Q: What does r²SCAN give for Zn4Be3Si3O12S (P-43n)?
A: The shear elastic modulus is 59 GPa and the Young's modulus is 156 GPa.

Task: estimate the r2SCAN+U result for NiHfTiO5 (Pnma).
Answer: shear elastic modulus 66 GPa and Young's modulus 176 GPa

Q: What does r²SCAN give for CeTh7O16 (R-3m)?
A: The shear elastic modulus is 92 GPa and the Young's modulus is 238 GPa.

Task: estimate the r²SCAN result for Au4GeAs7 (P1).
Answer: shear elastic modulus 21 GPa and Young's modulus 57 GPa